DFT results

[r2SCAN on r2SCAN+rVV10 geometries] free-standing (001) slab of monoclinic (P21/c) Hf0.5Zr0.5O2 with 6 cation layers, Hf and Zr in alternate planes, 2×1 cell, bare, doped with 2 Gd for Hf and 1 O vacancy per 53 Å² cell, dopants in the outermost cation layer at the face with the lower vacuum level before doping (remark: the same calculation in r2SCAN+rVV10 missed its lab check): segregation energy relative to the film center (negative if favorable) = -0.706 eV per Gd